First-principles data

Ru3Co3Ni intermetallic in #107, ε_biax = -3% in the (001) plane by PBEsol => electronic density of states near the Fermi level (within about 0.2 eV) 1.326 states/eV per atom, spin polarization near the Fermi level -11.02 %, largest local magnetic moment (spin contribution) 1.065 μ_B, E_strain 29.30 meV atom⁻¹, mean in-plane stress σ_∥ (positive = tensile) -14.19 GPa
CrAu2Ni intermetallic in #119, -3.6% uniaxial strain parallel to [110] by OFR2 => net magnetization 0.00 μ_B/atom
Sr2ScRuO6 in P-1 by PBEsol => net magnetization 0.28 μ_B/atom
Al4Ga2N3As3 in #8, -2% uniaxial strain parallel to [010] by r²SCAN => first-shell As bond distance (max.) 2.493 angstrom, average Poisson strain 0.583 %
LaY2Co4Ga2 intermetallic in #12 by PBEsol (remark: doubtful: the average over energy may be far from the value at the Fermi level itself, and can even change the other way) => electronic density of states near the Fermi level (within about 0.2 eV) 0.912 states/eV per atom
borazine (BNH2) by HSE06+D3(BJ) => computed electronic band gap 6.38 eV
tantalum molybdenum carbide (TaMoC2) in #187 by HSE06 => electronic density of states near the Fermi level (within about 0.2 eV) 0.383 states/eV per atom, Fermi-surface average of v_F 4.551 10⁵ m/s, Voigt–Reuss–Hill shear modulus 204.6 GPa, Young's modulus (Voigt–Reuss–Hill average) 513.6 GPa, c11 599.9 GPa, c12 236.5 GPa
ordered RbPbP0.5As0.5 in #156 by PBEsol => Voigt–Reuss–Hill shear modulus 13.65 GPa, Young's modulus (Voigt–Reuss–Hill average) 34.32 GPa, c11 46.26 GPa, c12 16.48 GPa, c13 14.23 GPa
Sr2Lu2O5 in P4/mmm by PBEsol (remark: doubtful) => harmonic average of the effective mass of holes over crystal directions 1.529 m₀
GeC in #156, in the SiC lattice by DSH => computed electronic band gap 2.97 eV
MoLi3O3Cl3 in #146 by WC (remark: doubtful: it includes the strain energy of another functional's geometry) => E_f -1.84 eV per atom
NiAgIn4 intermetallic in #123 by PBEsol => electronic density of states near the Fermi level (within about 0.2 eV) 0.357 states/eV per atom